Calculated properties

formula; symmetry; system; theory; remark; result
Mn-Pt-Ni compound MnPtNi2; I-4m2; -; r²SCAN; not the ground state; energy of formation -0.29 eV per atom
C2CsN2Rb; Pc; superlattice, 2/2 stacking; HSE06+BSE; -; "binding energy of the lowest direct exciton 2.382 eV; energy of the lowest bright exciton 4.572 eV; onset of strong absorption (10 per μm) 4.492 eV; reflectance at 589 nm 6.185 %; refractive index at 589 nm 1.662"
3R-AgInO2; -; -; r²SCAN+D4; -; mean electron mass 0.32 electron masses
MnFe2Ge (manganese iron germanide); P4/mmm; -; r²SCAN; -; "density of states within about 0.4 eV of the Fermi level 0.534 states/eV per atom; spin polarisation near the Fermi level -23.32 %; largest spin moment on one atom 2.799 μB"
NiSiGe; P4/nmm; 1 + 1 superlattice; SevenNet-0 (machine-learned potential); -; bulk modulus 123 GPa
Ca2SiGeO6; Fm-3m; 1 + 1 superlattice; RPA@r²SCAN; -; energy of formation -2.79 eV per atom
MgAl2Se4 (magnesium aluminum selenide); P-42m; -; TM; -; mean electron mass 0.23 electron masses
CMoNNb; P-3m1; superlattice, 2/2 stacking; PET-OMat-S (machine-learned potential); -; bulk modulus 319 GPa